First-principles data

Q: What does r2SCAN+rVV10 give for a freestanding (111)-oriented Hf0.5Zr0.5O2 thin film 5 cation layers thick, cut from the ferroelectric orthorhombic Pca2_1 phase (polar axis c, Hf and Zr in alternate planes, with 1 × (O replaced by N on the positive face and H⁺ added on the negative face) per 45 Å² cell) (remark: not checked against measurements)?
A: The effective CN in cation plane 1, counted from the surface toward which the polarization points is 5.6, the effective CN in cation plane 2, counted from the surface toward which the polarization points is 6.8, the effective CN in cation plane 3, counted from the surface toward which the polarization points is 6.8, the effective CN in cation plane 4, counted from the surface toward which the polarization points is 6.8 and the effective CN in cation plane 5, counted from the surface toward which the polarization points is 5.9.

Task: estimate the r2SCAN+rVV10 result for a freestanding (111)-oriented HfO2 thin film 5 cation layers thick, cut from the ferroelectric orthorhombic Pca2_1 phase (polar axis c, at -3% biaxial strain, with 1 × (OH⁻ added on the positive face and H⁺ added on the negative face) per 42 Å² cell) (remark: not checked against measurements).
Answer: effective CN in cation plane 1, counted from the surface toward which the polarization points 6.2, effective CN in cation plane 2, counted from the surface toward which the polarization points 6.8, effective CN in cation plane 3, counted from the surface toward which the polarization points 6.8, effective CN in cation plane 4, counted from the surface toward which the polarization points 6.8 and effective CN in cation plane 5, counted from the surface toward which the polarization points 6.0

Task: estimate the r2SCAN+rVV10 result for a free-standing (011) film of 10 cation layers cut from polar orthorhombic (Pca21) ZrO2 (polar axis c, bare, faces named by its polarization as cut) (remark: not checked against measurements; the film left that phase as it relaxed, and what it became depends on the search).
Answer: effective CN in cation plane 1, counted from the surface toward which the polarization points 5.6, effective CN in cation plane 2, counted from the surface toward which the polarization points 6.5, effective CN in cation plane 3, counted from the surface toward which the polarization points 6.3, effective CN in cation plane 4, counted from the surface toward which the polarization points 6.4, effective CN in cation plane 5, counted from the surface toward which the polarization points 6.3 and effective CN in cation plane 6, counted from the surface toward which the polarization points 6.3